Simulation summary

compound & space group & measured & functional & remark & heat of formation [eV atom⁻¹] \\
\hline
rutile-type iridium oxide & - & formation enthalpy = -240.16 kJ/mol (298 K) & SCAN & - & -0.94 \\
Sb2NaTe4 & P3m1 & - & HSE06 hybrid DFT & doubtful: it includes the strain energy of another functional's geometry & -0.09 \\
ScSn2N3 & P-3m1 & - & r2SCAN+SOC & - & -0.21 \\
AlB5N3As3 & Amm2 & - & OFR2 & doubtful: it includes the strain energy of another functional's geometry & 0.06 \\
Pd4NiCuGa2 & P4/mmm & - & DFT-LDA & doubtful: it includes the strain energy of another functional's geometry & -0.45 \\
ordered Sn0.5Ge0.5Se0.5Te0.5 & R3m & - & r2SCAN meta-GGA & doubtful: it includes the strain energy of another functional's geometry & -0.19 \\
Y3NiIn5 & P-62m & - & MACE-MPA-0 (machine-learned potential) & - & -0.49 \\
Co3Rh5 & P4/mmm & - & DFT-LDA & doubtful: it includes the strain energy of another functional's geometry & 0.07 \\